Simulation summary

compound & system & method & remark & principal ⁹¹Zr hyperfine value (smallest in size) [MHz] & principal ⁹¹Zr hyperfine value (middle in size) [MHz] & principal ⁹¹Zr hyperfine value (largest in size) [MHz] \\
\hline
monoclinic zirconia & nearest-neighbor Hᵢ–F_{O} pair, charge +1, spin 1/2, on the O site with 3 Zr at a mean 2.09 Å, about C1 symmetry, nucleus: Zr with 6 O at 2.11 to 2.21 Å and 1 F at 2.23 Å, with the most spin & HSE06 & hardly checked against measurements for such a metal; this charge is never the stable one; much of the isotropic part may be the PAW potential's error; the isotropic part is numerically unsure by about 3 MHz; the orbital term is left out, and may be large; the isotropic part lacks core polarization & 39.6 & 73.0 & 88.5 \\